Calculated properties

[r2SCAN+rVV10] B1 TlCl: magnetic moment = 0.0 μB per atom
[DFT (r2SCAN)] Ta₃B₄As₂ (Immm, #71): volume = 13 Å³ per atom
[DFT (r2SCAN)] Dy₄O₅S (P3̄m1, #164) (remark: 4f levels left out): calculated least direct gap = 3.74 eV
[r2SCAN+rVV10, with faces that a learned potential relaxed and DFT didn't] Na4LiF5 (I4/m), face: (0 0 1): formation energy of a 5 nm particle, from slabs that a learned potential relaxed and DFT didn't = -2.960 eV per atom
[DFT (r2SCAN)] Na₃LiGa₃Ge₃O₁₃H (R3c, #161): volume = 15 Å³ per atom
[r2SCAN+rVV10] InBi₃S₆ (P2₁/m, #11): magnetic moment = 0.0 μB per atom
[r2SCAN+rVV10] Se₇S₂ (C2, #5), (100) surface: ionization energy = 5.5 eV
[PET-OMat, on slabs that it relaxed and DFT didn't] ReUB₄ (Cmmm, #65): mean surface energy of the equilibrium shape, from slabs that a learned potential alone relaxed = 2.40 J/m², share of the equilibrium shape on its main form of face, from slabs that a learned potential alone relaxed = 43 %, flatness of the equilibrium shape, from slabs that a learned potential alone relaxed = 1.04, elongation of the equilibrium shape, from slabs that a learned potential alone relaxed = 1.04, sphericity of the equilibrium shape, from slabs that a learned potential alone relaxed = 0.94
[r2SCAN+rVV10] Y4Bi3S (R-3m): bulk modulus = 67 GPa
[B3LYP] Sn₁₅AcBa₁₆O₄₇F (P1, #1): magnetic moment = 0.0 μB per atom
[r2SCAN+rVV10] SrFr₂F₄ (Pbam, #55): magnetic moment = 0.0 μB per atom
[DFT (r2SCAN)] Al₆ZnOs₄Si (P2₁, #4), (001) surface: work function = 4.7 eV
[DFT (r2SCAN)] NbAlN₂ (P6₃/mmc, #194), (101̄3) surface: surface energy = 2.8 J/m²
[DFT (r2SCAN)] Sr₄Tl₂O₇ (Cmcm, #63): volume = 16 Å³ per atom
[DFT (r2SCAN)] Bi₂Ca₂O₇ (P3₁21, #152): shear modulus = 65 GPa, Young's modulus = 164 GPa
[DFT (r2SCAN)] GdY₂Sc₃O₁₂ (Cm, #8): formation energy = -3.1 eV per atom